First-principles data

At the r2SCAN meta-GGA level, BaSn2Te2S (space group Imm2) shows a magnetic moment per atom of 0.00 Bohr magnetons per atom.
According to r²SCAN+rVV10, rhombohedral Sr3Ag4Te (strontium silver telluride) (space group R-3m) has a formation energy of -0.67 eV atom⁻¹.
According to HSE06 hybrid DFT, Cu2ScInO4 (space group R-3m) has a magnetic moment per atom of 0.00 Bohr magnetons per atom.
According to DFT (PBEsol), tetragonal intermetallic LuPtAu (space group I4mm) has a density of 16.88 g/cm^3 and a density of states at the Fermi level of 0.44 per eV per atom.
According to Boltzmann equation in r²SCAN, TiSnO4 (space group Cmm2) (temperature: 300) has a Tr(κL)/3 (r2SCAN, T = 300 K) of 13.1 W m-1 K-1.
According to r2SCAN meta-GGA, cubic Cs2TlIrBr6 (cesium thallium iridium bromide) (space group Fm-3m) (element: Cs) has a lowest r2SCAN phonon frequency among zone-center optical and cell-doubling modes of 16 cm^-1.
According to r2SCAN meta-GGA, hexagonal LiY3SiSe6S (space group P63) has a formation energy of -1.71 eV atom⁻¹.
According to PBEsol, harmonic, monoclinic LiNi2O4 (lithium nickel oxide) (space group P2/m) has a lowest non-acoustic phonon frequency at Γ using the PBEsol functional (negative values denote imaginary modes) of 182 cm^-1, an ω_max(Γ) (PBEsol, no NAC) of 634 cm^-1, a lowest phonon frequency at cell-doubling q-points (PBEsol, negative if imaginary) of -43 cm^-1, a GGA-PBEsol frequency of the leading phonon instability (negative, 0 if absent) of -43 cm^-1 and a highest phonon frequency calculated with PBEsol of 649 cm^-1.